First-principles data

PBEsol ΔSCF on r²SCAN+rVV10 geometries run on bare monoclinic HfO2(-111), surface Hf atom (bonded to 6 O, and to P of the adsorbate; 1.1 Å below the adsorbate-free surface's top heavy atom) beside intact adsorbed PH3, coverage 0.76 per nm² (remark: its lab check passed, but had no case like this; its calibration, in a metal, may not carry over; less sure for a transition metal in a compound) finished: Hf 4f7/2 XPS binding energy referred to the vacuum level of the surface before adsorption and calibrated to a single measured peak = 21.43 eV